Calculated properties

We ran HSE06 on r2SCAN geometries on a Zn atom (bonded to 4 O; 3.18 Å from the defect) at an O vacancy holding one H (charge +1; as H on metal; the missing O was bonded to 2 Ga and 1 Zn; nearest metals Ga at 2.1 Å, Zn at 2.4 Å, Ga at 2.5 Å, Ga at 2.6 Å and Zn at 3.2 Å) in amorphous gallium-zinc oxide (2:1 Ga:Zn) (remark: such values missed their lab check; a learned potential made the glass) and found that its quadrupole coupling C_Q of ⁶⁷Zn is -15.9 MHz.
When a Si dangling bond back-bonded to three Si atoms near the HfO₂/Si(001) interface (0.6 Å into the Si from interface 1, the upper (001) face of Si against HfO2, total charge -1, reaction: Si-H + H in a bond of the channel → bare Si + H2) is calculated with HISS (remark: one path at one site in one model; the same calculation in HSE06 missed its lab check), the energy of the initial state relative to the neutral dangling bond alone, H2 in the gas and an electron at the conduction edge of Si is 0.06 eV and the energy of the transition state relative to the neutral dangling bond alone, H2 in the gas and an electron at the conduction edge of Si is 1.12 eV.